Ca8Pd2Sb (C2/m) by r2SCAN => DOS at the Fermi level 0.55 per eV per atom
Pd6Cu5Ge (Cmmm) by r2SCAN => DOS at the Fermi level 0.19 per eV per atom